With r2SCAN+U, we obtain for F4 Sr1 V1 (space group C2/c, monoclinic) a largest sphere-integrated spin magnetisation of 2.24 Bohr magnetons.
Calculations on Cu1 Ga1 La1 Pt2 (space group I-4m2, tetragonal) with r²SCAN yield a R at λ = 450 nm of 51 %, a R at λ = 550 nm of 50 %, a R at λ = 633 nm of 50 % and a R at λ = 650 nm of 50 %.